According to DFT-r2SCAN, Ag4Pt [#12] has a principal EFG component Vzz at the Pt site of -7.81 ×10²¹ V/m² and a ηQ(Pt) of 0.21.
According to DFT-r2SCAN, Pt2IrNi2 [#166] has a principal EFG component Vzz at the Ir site of 4.36 ×10²¹ V/m² and a ηQ(Ir) of 0.00.
According to DFT-r2SCAN, AlInPt [#62] has a principal EFG component Vzz at the Pt site of -17.6 ×10²¹ V/m² and a ηQ(Pt) of 0.65.
According to r2SCAN+rVV10, ZnIrSr2 [#160] has a principal EFG component Vzz at the Ir site of 13.9 ×10²¹ V/m², a ηQ(Ir) of 0.00, a modulus of the iridium nuclear quadrupole coupling e²Qq/h of 274 MHz and a highest NQR transition frequency for Ir of 137 MHz.
According to DFT-r2SCAN, HgAcIO6 [#149] has a principal EFG component Vzz at the Hg site of 18.7 ×10²¹ V/m², a ηQ(Hg) of 0.00, a modulus of the mercury nuclear quadrupole coupling e²Qq/h of 175 MHz and a highest NQR transition frequency for Hg of 87.5 MHz.
According to r2SCAN+rVV10, Sn4HgSe8 [#166] has a principal EFG component Vzz at the Hg site of -4.37 ×10²¹ V/m², a ηQ(Hg) of 0.00, a modulus of the mercury nuclear quadrupole coupling e²Qq/h of 40.9 MHz and a highest NQR transition frequency for Hg of 20.4 MHz.
According to r2SCAN+rVV10, AuK3Cl6 [#14] has a principal EFG component Vzz at the Au site of -5.87 ×10²¹ V/m², a ηQ(Au) of 0.05, a modulus of the gold nuclear quadrupole coupling e²Qq/h of 77.7 MHz and a highest NQR transition frequency for Au of 38.9 MHz.
According to DFT-r2SCAN, AuCoTh2 [#11] has a principal EFG component Vzz at the Au site of -13.3 ×10²¹ V/m² and a ηQ(Au) of 0.42.
At the DFT-r2SCAN level, Sc2FePt [P4/mmm] shows a principal EFG component Vzz at the Pt site of -14.8 ×10²¹ V/m² and a ηQ(Pt) of 0.00.
At the DFT-r2SCAN level, Au3Pd3Y [#148] shows a principal EFG component Vzz at the Au site of 12.3 ×10²¹ V/m², a ηQ(Au) of 0.47, a modulus of the gold nuclear quadrupole coupling e²Qq/h of 163 MHz and a highest NQR transition frequency for Au of 84.6 MHz.
At the DFT-r2SCAN level, Ra2OsO6H [#8] shows a principal EFG component Vzz at the Os site of 24.6 ×10²¹ V/m², a ηQ(Os) of 0.88, a modulus of the osmium nuclear quadrupole coupling e²Qq/h of 512 MHz and a highest NQR transition frequency for Os of 287 MHz.
At the DFT-r2SCAN level, Y2RuAu [P4/mmm] shows a principal EFG component Vzz at the Au site of -8.12 ×10²¹ V/m².